* rhombohedral Ge7Si4C3 (R3m, no. 160), neutral Ge-site vacancy (VGe) (site 2 of 7), relative to the pure elements, supercell of 42 atoms: DFT (PBEsol) energy of formation 0.7 eV
* alpha-ferrous sulfate (Cmcm, no. 63), neutral antisite Fe on the S sublattice (FeS), relative to the pure elements, supercell of 36 atoms: DFT (r2SCAN) energy of formation 1.6 eV
* ScZn2 (P6/mmm), neutral Zn-on-Sc antisite, 36-atom cell, Sc-rich: hybrid DFT (HSE06) (remark: doubtful: it includes the strain energy of another functional's geometry) energy of formation 1.9 eV
* SrCaPb2Te4 (P2/m), neutral Pb interstitial, 32-atom cell, from the pure elements: DFT (PBEsol) energy of formation 2.3 eV
* Cs2LiBi (Cmcm), neutral Bi vacancy, 32-atom cell, from the pure elements: DFT (r2SCAN) energy of formation 3.3 eV
* Cu4Te2S (P21/m), neutral Cu vacancy (site 2 of 3), 28-atom cell, from the pure elements: vdW-DF-cx (remark: doubtful: it includes the strain energy of another functional's geometry) energy of formation 0.6 eV
* rhombohedral ordered GaP0.625Sb0.375 (R3, no. 146), neutral antisite P on the Sb sublattice (PSb), relative to the pure elements, supercell of 32 atoms: DFT (LDA) (remark: doubtful: it includes the strain energy of another functional's geometry) energy of formation -0.4 eV
* hexagonal Zr6FeSn2 (P-62m, no. 189), neutral Sn self-interstitial (Sn_{i}), relative to the pure elements, supercell of 27 atoms: DFT (r2SCAN) energy of formation 2.0 eV
* GaAl7N4P4 (Cm), neutral Ga-on-Al antisite (site 1 of 7), 48-atom cell, from the pure elements: PET-OMat-S (machine-learned potential) energy of formation 1.5 eV
* orthorhombic Sc4Ga3Ge (Pmm2, no. 25), neutral Sc-site vacancy (VSc) (next to 6 Ga and 1 Ge), relative to the pure elements, supercell of 32 atoms: MACE-MPA-0 (machine-learned potential) energy of formation 2.8 eV
* tetragonal Ta4WCr (P4/mmm, no. 123), neutral Ta-site vacancy (VTa) (next to 1 Cr, 9 Ta and 4 W), relative to the pure elements, supercell of 24 atoms: DFT (PBEsol) energy of formation 4.1 eV
* tetragonal KLaFe2O6 (P4/mmm, no. 123), neutral La-site vacancy (VLa), relative to the pure elements, supercell of 40 atoms: DFT (PBEsol) energy of formation 11.3 eV
* tetragonal Sc2V2Ge2N (I4/mmm, no. 139), neutral Ge-site vacancy (v_{Ge}), relative to the pure elements, supercell of 35 atoms: DFT (PBEsol) energy of formation 2.3 eV
* trigonal Sr3TaTi2O9 (P-3m1, no. 164), neutral Sr-site vacancy (VSr) (site 2 of 2), relative to the pure elements, supercell of 30 atoms: DFT (LDA) (remark: doubtful: it includes the strain energy of another functional's geometry) energy of formation 4.6 eV
* tetragonal BaFeCoP2 (I-4m2, no. 119), neutral antisite Co on the Fe sublattice (CoFe), relative to the pure elements, supercell of 25 atoms: rev-vdW-DF2 (remark: doubtful: it includes the strain energy of another functional's geometry) energy of formation 0.1 eV
* monoclinic In2Ga2SnO8 (C2/m, no. 12), neutral antisite Sn on the In sublattice (SnIn), relative to the pure elements, supercell of 39 atoms: DFT (PBEsol) energy of formation 0.6 eV
* trigonal ordered Sc0.375In0.25Al0.375N (P3m1, no. 156), neutral In-site vacancy (VIn) (site 2 of 2), relative to the pure elements, supercell of 48 atoms: DFT (PBEsol) energy of formation 6.5 eV
* cubic V15Rh (Pm-3m, no. 221), neutral vanadium-site vacancy (v_{V}) (site 3 of 4), V-rich case, periodic cell with 32 atoms: DFT (PBEsol) energy of formation 2.9 eV
* Fe14CoPt (Pm-3m), neutral Pt-on-Fe antisite (site 3 of 3), 32-atom cell, from the pure elements: DFT (r2SCAN) energy of formation -0.8 eV
* monoclinic MgCd5Te6 (P2, no. 3), neutral Mg self-interstitial (Mg_{i}), relative to the pure elements, supercell of 24 atoms: MS-PBEl (remark: doubtful: it includes the strain energy of another functional's geometry) energy of formation 1.7 eV
* rhombohedral HgCrF6 (R-3, no. 148), neutral Ar in an interstitial position (Ar_{i}), relative to the pure elements, supercell of 32 atoms: DFT (PBEsol) energy of formation 1.6 eV
* cubic Ni4CuIn (F-43m, no. 216), neutral In-site vacancy (VIn), relative to the pure elements, supercell of 24 atoms: SCAN (remark: not the ground state; doubtful: it includes the strain energy of another functional's geometry) energy of formation 2.9 eV
* HfZr3N4 (P-6m2), neutral Zr vacancy (site 1 of 2), 32-atom cell, from the pure elements: DFT (PBEsol) energy of formation 4.6 eV
* CrTiCN (P-1), neutral Ti vacancy (next to 2 C and 4 N), 32-atom cell, from the pure elements: MACE-MPA-0 (machine-learned potential) (remark: doubtful) energy of formation 4.4 eV
* Zr4AlGe7 (C2), neutral Al-on-Ge antisite (site 5 of 5), 48-atom cell, from the pure elements: PET-MAD-S 1.6 (machine-learned potential) energy of formation 0.2 eV
* La2NiGa10 (I4/mmm), neutral Ga vacancy (site 3 of 4), 26-atom cell, from the pure elements: DFT (r2SCAN) energy of formation 0.8 eV
* LiYW2O8 (P2/c), neutral O vacancy (site 4 of 4), 48-atom cell, from the pure elements: r2SCAN+D3(BJ) energy of formation 5.4 eV
* tetragonal BaMg2AgSi (I4mm, no. 107), neutral antisite Si on the Mg sublattice (SiMg), relative to the pure elements, supercell of 25 atoms: vdW-DF-cx (remark: doubtful: it includes the strain energy of another functional's geometry) energy of formation 0.2 eV
* BaLaCuO4 (I4mm), neutral Cu vacancy, 35-atom cell, from the pure elements: DFT (PBEsol) energy of formation 2.9 eV
* tetragonal La2Pt3Zn4In (P-4m2, no. 115), neutral antisite In on the Zn sublattice (InZn) (site 2 of 3), relative to the pure elements, supercell of 30 atoms: PET-OMat-S (machine-learned potential) energy of formation 0.2 eV
* tetragonal NiAgCu5 (I4mm, no. 107), neutral Ag-site vacancy (VAg), relative to the pure elements, supercell of 35 atoms: DFT (r2SCAN) energy of formation 0.4 eV
* Ga2Al3P5 (I-4m2), neutral Ga-on-Al antisite (site 2 of 2), 50-atom cell, from the pure elements: DFT (LDA) (remark: doubtful: it includes the strain energy of another functional's geometry) energy of formation 0.4 eV